Within PBE, Cs2SnPbI6 in P4/m is found to have an energy of mixing from CsSnI3 and CsPbI3 in the P4/mbm structure of 0.740 meV/atom.